| formula | theory | remark | rigid work of separation [J m-2] | vertical separation dz at the interface [Å] | work function Φ of the contact [eV] | ΔE_vac on adding the sheet [eV] |
|---|---|---|---|---|---|---|
| monolayer MoS2/Ir(100) | r2SCAN+rVV10 | - | 1.87 | 2.22 | 5.76 | -0.760 |
| monolayer GaTe/Au(111) | r2SCAN+rVV10 | - | 0.641 | 2.78 | 5.12 | -0.963 |
| monolayer Bi2Te3/NbS2 | r2SCAN+rVV10 | - | 0.294 | 3.29 | 6.30 | -0.814 |
| monolayer SnSe2/Co(10-10) | r2SCAN+rVV10 | the sheet didn't stay whole | 4.42 | 1.52 | 4.78 | 0.701 |
| monolayer α-In2Se3 (octahedral In down) on Os(0001) | r2SCAN+rVV10 | the sheet didn't stay whole | 2.36 | 2.21 | 5.51 | -1.27 |
| monolayer PtSe2/ZrC(100) | r2SCAN+rVV10 | - | 0.818 | 2.89 | 3.88 | 0.666 |
| monolayer PdSe2 on RuO2(110) | r2SCAN+rVV10 | - | 0.637 | 1.92 | 5.52 | -0.428 |
| monolayer HfSe2 on HfN(100) | r2SCAN+rVV10 | - | 1.71 | 2.76 | 2.29 | 2.43 |
| monolayer PbI2/Pt(111) | r2SCAN+rVV10 | - | 0.559 | 2.82 | 5.83 | -1.17 |
| monolayer GaS/Pt3Sn(111) | r2SCAN+rVV10 | - | 0.390 | 3.32 | 5.10 | -0.322 |
| monolayer PtSe2/Ti(0001) | r2SCAN+rVV10 | the sheet didn't stay whole | 4.63 | 1.95 | 4.63 | 0.637 |
| monolayer SnSe on TaSe2 | r2SCAN+rVV10 | - | 0.417 | 3.10 | 5.59 | -0.710 |
| monolayer GaTe on TiS2 | r2SCAN+rVV10 | - | 0.248 | 3.46 | 5.93 | -0.669 |
| monolayer HfS2/As(0001) | r2SCAN+rVV10 | - | 0.256 | 3.29 | 4.45 | 0.656 |
| monolayer SnS2/Rh(111) | r2SCAN+rVV10 | the sheet didn't stay whole | 2.78 | 1.94 | 5.21 | 0.0973 |
| monolayer MoSi2N4/Ti3C2Cl2 | r2SCAN+rVV10 | - | 0.292 | 3.26 | 4.74 | -0.0137 |